Computed values

When PbGe3 [I-42d] (on the lattice of SnGe3) is calculated with r2SCAN meta-GGA, the calculated band gap is 0.00 eV.

We ran WC on HgSr2O3 [R-3m] (in the unit cell of Ba2HgO3) and found that its calculated band gap is 1.77 eV.

When PbLaRbF6 [P3] (in the unit cell of CsLaPbF6) is calculated with r2SCANh, the calculated band gap is 6.42 eV.

When La2NiAg [P4/mmm] is calculated with r2SCAN meta-GGA, the calculated band gap is 0.00 eV.

When ordered NaBeAs0.25P0.75 [I4mm] (at 6 gigapascals) is calculated with GW (G0W0@r2SCAN), the calculated band gap is 2.53 eV.

We ran r2SCAN meta-GGA on IrRhIn2 [P4/mmm] and found that its calculated band gap is 0.00 eV.

When ZrAg2CdS4 [I-4] (in the unit cell of CdAg2TiS4) is calculated with OFR2, the calculated band gap is 1.66 eV.

We ran r2SCAN meta-GGA on Sc3Sb2S [Immm] and found that its calculated band gap is 0.00 eV.

When MoLuO4Cl [P-1] is calculated with DSH+SOC, the calculated band gap is 5.45 eV.

We ran r2SCAN+rVV10 on CuPd3Fe2 [P4/mmm] and found that its calculated band gap is 0.00 eV.

When copper trifluoride (CuF3) [P6322] ((10-10)-plane biaxial strain: -1%) is calculated with HSE06 hybrid DFT, the calculated band gap is 0.40 eV.

We ran r2SCAN0 on ordered ZnS0.5Se0.5 [P-4m2] (at 1.5 gigapascals) and found that its calculated band gap is 3.75 eV.

When ordered Mg0.125Zn0.875O [P3m1] is calculated with HSE06 hybrid DFT, the calculated band gap is 2.80 eV.

When ordered MgInBr2.5Cl0.5 [I4/mmm] is calculated with GAM, the calculated band gap is 2.78 eV.

When FeRu3Ga12 [Amm2] (+3.6% biaxial strain in the (001) plane) is calculated with HISS, the calculated band gap is 0.78 eV.

When PbMgSr2Te4 [P2/m] is calculated with GW (G0W0@PBEsol), the calculated band gap is 2.51 eV.

We ran r2SCAN+SOC on SnGaTi4 [P-6m2] and found that its calculated band gap is 0.00 eV.

When MoTiV2S8 [Pmm2] is calculated with HSE06+D3(BJ), the calculated band gap is 0.00 eV.

When ZnNbSc2 [P4/mmm] is calculated with HISS, the calculated band gap is 0.00 eV.

When ZnSn2PbSeS3 [Cm] is calculated with PBEsol0+SOC, the calculated band gap is 1.79 eV.

We ran DFT (PBEsol) on RuCaSi2 [P4/mmm] and found that its calculated band gap is 0.00 eV.

When SnPb4STe4 [R3m] is calculated with HSE06 hybrid DFT, the calculated band gap is 0.68 eV.

When Na3HF2 [Immm] (ε_[001] = -0.8%, uniaxial) is calculated with N12-SX, the calculated band gap is 6.06 eV.

When ZnSnS2 [R3m] ((0001)-plane biaxial strain: +1.5%) is calculated with MGGAC, the calculated band gap is 1.36 eV.

We ran r2SCAN meta-GGA on YCuSrSe3 [P21/m] and found that its calculated band gap is 0.88 eV.

When Al2MgSeSTe2 [P1] is calculated with RS-DDH, the calculated band gap is 2.99 eV.

When silver diphosphide (AgP2) [P21/c] (+2% biaxial strain in (100), no Poisson relaxation) is calculated with DFT-LDA, the calculated band gap is 0.57 eV.

When ZrLi2K2Se4 [C222] is calculated with HSE06 hybrid DFT, the calculated band gap is 3.12 eV.

We ran GW (G0W0@r2SCAN) on Li2CsP [R-3m] and found that its calculated band gap is 1.83 eV.

We ran HSE06 hybrid DFT on WYN3 [R3c] and found that its calculated band gap is 2.51 eV.

We ran HSE06 hybrid DFT on Zn4RhSc [F-43m] (ε_[001] = +1.2%, uniaxial) and found that its calculated band gap is 0.50 eV.

When MoPd2 [R-3m] is calculated with r2SCAN+SOC, the calculated band gap is 0.00 eV.